formula & symmetry & case & method & remark & result \\
\hline
monoclinic GeP & - & F at an interstitial site & a hydrogen-like model (on r²SCAN+rVV10's band mass) & a hydrogen-like estimate & acceptor ionization energy ΔE$_A$ from the valence band edge 0.03 eV; depth of the defect's deepest level from the nearer band edge 0.03 eV \\
IrSeSn & Pbca, no. 61 & - & DFT-r2SCAN & - & mean atomic volume 20.1 Å^3/atom \\